Computed values

compound	space group	case	functional	remark	result	measured
ZnTiO₃	I4/mcm, No. 140	-	DFT-HSE06	-	calculated density 5.169 g/cm³; average nearest-neighbor distance ⟨d_NN⟩ 1.971 Å; lattice parameter a 5.308 Å; c-axis length 7.355 Å; average Zn-site bond length (8 nearest neighbors) 2.438 Å	ZnTiO3 (R-3): density = 5.12 g/cm³ (298 K)
BaRu₂SnO₆	P4/mmm, No. 123	-	DFT-r2SCAN	-	calculated density 7.284 g/cm³; average nearest-neighbor distance ⟨d_NN⟩ 2.147 Å; lattice parameter a 3.980 Å; c-axis length 7.977 Å; average Ru-site bond length (6 nearest neighbors) 1.992 Å	-
InBiSe2	C2/c	-	DFT-r2SCAN	-	calculated density 7.006 g/cm³; average nearest-neighbor distance ⟨d_NN⟩ 2.736 Å; lattice parameter a 17.89 Å; b lattice parameter 3.816 Å; c-axis length 6.915 Å; angle β between the conventional lattice vectors a and c 104.6 deg	-
C₆Br₆	P2₁/c, No. 14	-	r2SCAN+D3(BJ)	-	calculated density 3.511 g/cm³; average nearest-neighbor distance ⟨d_NN⟩ 1.639 Å; lattice parameter a 6.578 Å; b lattice parameter 6.223 Å; c-axis length 12.75 Å; angle β between the conventional lattice vectors a and c 91.84 deg	-
KO₃I	P2₁/m, No. 11	-	DFT-PBEsol	-	calculated density 3.760 g/cm³; average nearest-neighbor distance ⟨d_NN⟩ 2.021 Å; lattice parameter a 4.317 Å; b lattice parameter 6.371 Å; c-axis length 7.183 Å; angle β between the conventional lattice vectors a and c 106.9 deg	density = 3.89 g/cm³ (monoclinic)
Zn2GaIn	Pmma	-	DFT-PBEsol	-	calculated density 7.275 g/cm³; average nearest-neighbor distance ⟨d_NN⟩ 2.753 Å; lattice parameter a 4.138 Å; b lattice parameter 4.101 Å; c-axis length 8.480 Å; average In-site bond length (12 nearest neighbors) 3.075 Å	-
Fe2Si	P-3m1	spins alternating (11-20) planes	DFT-PBEsol	-	calculated density 7.436 g/cm³; average nearest-neighbor distance ⟨d_NN⟩ 2.357 Å	Fe2Si (phase not stated): density = 7 g/cm³
ordered Cd₀.₅Zn₀.₅Se₀.₂₅Te₀.₇₅	Fmm2, No. 42	-	DFT-HSE06	-	calculated density 5.580 g/cm³; average nearest-neighbor distance ⟨d_NN⟩ 2.612 Å; lattice parameter a 8.778 Å; b lattice parameter 8.822 Å; c-axis length 12.56 Å; average Zn-site bond length (4 nearest neighbors) 2.633 Å	-
Al₆N₄PAs	P3m1, No. 156	-	DFT-r2SCAN	-	calculated density 3.317 g/cm³; average nearest-neighbor distance ⟨d_NN⟩ 1.985 Å; lattice parameter a 3.352 Å; c-axis length 16.66 Å; average distance from the Al site to its first coordination shell 2.030 Å	-
InScZnO₄	R3m, No. 160	-	DFT-PBEsol	-	calculated density 5.442 g/cm³; average nearest-neighbor distance ⟨d_NN⟩ 2.029 Å; lattice parameter a 3.401 Å; c-axis length 26.43 Å; average Sc-site bond length (5 nearest neighbors) 2.024 Å	-
1T-PtSe₂	-	-	DFT-PBEsol	-	calculated density 9.867 g/cm³; average nearest-neighbor distance ⟨d_NN⟩ 2.516 Å; lattice parameter a 3.762 Å; c-axis length 4.848 Å; average Pt-site bond length (6 nearest neighbors) 2.516 Å	density = 9.53 g/cm³, a = 3.732, c = 5.072 Å (CdI2 type)
LiVTe₂	P3m1, No. 156	-	DFT-r2SCAN	-	calculated density 5.889 g/cm³; average nearest-neighbor distance ⟨d_NN⟩ 2.732 Å	-
AgGa2S3Cl	Cm	-	DFT-r2SCAN	-	calculated density 3.841 g/cm³; average nearest-neighbor distance ⟨d_NN⟩ 2.275 Å; lattice parameter a 12.48 Å; b lattice parameter 3.680 Å; c-axis length 7.231 Å; angle β between the conventional lattice vectors a and c 99.52 deg	-
Nb₂CoIrPd₈	P4̄m2, No. 115	-	DFT-r2SCAN	-	calculated density 11.37 g/cm³; average nearest-neighbor distance ⟨d_NN⟩ 2.662 Å; lattice parameter a 5.093 Å; c-axis length 7.252 Å; average Pd-site bond length (6 nearest neighbors) 2.552 Å	-
PdAl	Cmcm, No. 63	-	DFT-r2SCAN	-	calculated density 7.491 g/cm³; average nearest-neighbor distance ⟨d_NN⟩ 2.563 Å; lattice parameter a 2.796 Å; b lattice parameter 10.06 Å; c-axis length 4.205 Å; average Pd-site bond length (11 nearest neighbors) 2.710 Å	PdAl (rhombohedral, R-3): density = 7.75 g/cm³ (298 K, X-ray density, X-ray diffraction)
Cu₂ZrTe₃	P2₁/m, No. 11	-	rev-vdW-DF2	-	calculated density 6.499 g/cm³; average nearest-neighbor distance ⟨d_NN⟩ 2.666 Å; lattice parameter a 7.579 Å; b lattice parameter 3.970 Å; c-axis length 10.55 Å; angle β between the conventional lattice vectors a and c 104.6 deg	-
Ba₂YBiO₂Te₃	Cm, No. 8	-	DFT-r2SCAN	-	calculated density 6.058 g/cm³; average nearest-neighbor distance ⟨d_NN⟩ 2.542 Å; lattice parameter a 14.59 Å; b lattice parameter 4.387 Å; c-axis length 9.938 Å; angle β between the conventional lattice vectors a and c 121.7 deg	-
C₈H₁₀Se₄	P2₁, No. 4	-	HSE06+D3	-	calculated density 2.485 g/cm³; average nearest-neighbor distance ⟨d_NN⟩ 1.252 Å; lattice parameter a 6.385 Å; b lattice parameter 14.64 Å; c-axis length 6.503 Å; angle β between the conventional lattice vectors a and c 111.9 deg	-
double perovskite Sr₂CrNbO₆	-	antiferromagnetic order between adjacent (001) planes	DFT-r2SCAN	-	calculated density 5.626 g/cm³; average nearest-neighbor distance ⟨d_NN⟩ 2.134 Å	-
Sr₂SiO₄	I4/mmm, No. 139	-	DFT-HSE06	-	calculated density 5.289 g/cm³; average nearest-neighbor distance ⟨d_NN⟩ 2.027 Å; lattice parameter a 3.703 Å; c-axis length 12.24 Å; average Si-site bond length (6 nearest neighbors) 1.831 Å	Sr2SiO4 (orthorhombic, Pnma): density = 4.506 g/cm³
Ge₂Si₇C	R3m, No. 160	-	DFT-r2SCAN	-	calculated density 3.132 g/cm³; average nearest-neighbor distance ⟨d_NN⟩ 2.232 Å; lattice parameter a 3.756 Å; c-axis length 46.06 Å; average Ge-site bond length (4 nearest neighbors) 2.322 Å	-
Ta₂Nb₄As₃Sb₃	Cm, No. 8	-	DFT-r2SCAN	-	calculated density 9.448 g/cm³; average nearest-neighbor distance ⟨d_NN⟩ 2.667 Å; lattice parameter a 12.65 Å; b lattice parameter 3.551 Å; c-axis length 10.80 Å; angle β between the conventional lattice vectors a and c 106.6 deg	-
Ta₂Nb₇	C2/m, No. 12	at 6 GPa	DFT-r2SCAN	-	calculated density 10.69 g/cm³; average nearest-neighbor distance ⟨d_NN⟩ 2.802 Å; min. Nb–1NN distance 2.789 Å; first-shell Nb bond distance (max.) 3.322 Å; relative change in volume ΔV/V_0 -3.086 %	-
ordered Mg₀.₂Cd₀.₈Te	R3m, No. 160	-	DFT-r2SCAN	-	calculated density 5.283 g/cm³; average nearest-neighbor distance ⟨d_NN⟩ 2.826 Å; lattice parameter a 4.627 Å; c-axis length 56.56 Å; average Mg-site bond length (4 nearest neighbors) 2.805 Å	-
ZnF₂	Fm3̄m, No. 225	-	DFT-PBEsol	-	calculated density 5.522 g/cm³; average nearest-neighbor distance ⟨d_NN⟩ 2.161 Å; lattice parameter a 4.991 Å; average Zn-site bond length (8 nearest neighbors) 2.161 Å	ZnF2 (tetragonal, P42/mnm): density = 4.9 g/cm³
Cr₄FeAl₅	P4/mmm, No. 123	-	DFT-PBEsol	-	calculated density 5.037 g/cm³; average nearest-neighbor distance ⟨d_NN⟩ 2.564 Å; lattice parameter a 2.983 Å; c-axis length 14.77 Å; average Cr-site bond length (12 nearest neighbors) 2.720 Å	-
ordered TiMnNiGa₀.₅Al₀.₅	P4̄m2, No. 115	-	DFT-PBEsol	-	calculated density 7.126 g/cm³; average nearest-neighbor distance ⟨d_NN⟩ 2.510 Å; lattice parameter a 4.104 Å; c-axis length 5.806 Å; average Ni-site bond length (8 nearest neighbors) 2.514 Å	-
Mg₃Co₄Ga	P4/mmm, No. 123	-	DFT-PBEsol	-	calculated density 6.100 g/cm³; average nearest-neighbor distance ⟨d_NN⟩ 2.536 Å; lattice parameter a 2.920 Å; c-axis length 12.08 Å; average distance from the Co site to its first coordination shell 2.656 Å	-
CaMnO₂	P4/mmm, No. 123	-	DFT-r2SCAN	not the ground state	calculated density 4.342 g/cm³; average nearest-neighbor distance ⟨d_NN⟩ 2.086 Å; lattice parameter a 3.880 Å; c-axis length 3.227 Å; average Mn-site bond length (4 nearest neighbors) 1.940 Å	-
Hf₂TiGe	Cmcm, No. 63	-	DFT-r2SCAN	-	calculated density 10.73 g/cm³; average nearest-neighbor distance ⟨d_NN⟩ 2.864 Å; lattice parameter a 6.137 Å; b lattice parameter 10.05 Å; c-axis length 4.789 Å; average Hf-site bond length (12 nearest neighbors) 2.979 Å	-
O	P4₁2₁2, No. 92	at 4 GPa	rVV10	-	calculated density 2.034 g/cm³	O2 (solid, Pm-3n) at ambient pressure: density = 1.359 g/cm³ (54.36 K, solid at melting point)
Ir₃Ge₄	R3̄m, No. 166	-	DFT-r2SCAN	-	calculated density 12.33 g/cm³; average nearest-neighbor distance ⟨d_NN⟩ 2.484 Å; lattice parameter a 3.857 Å; c-axis length 27.21 Å; average distance from the Ge site to its first coordination shell 2.604 Å	-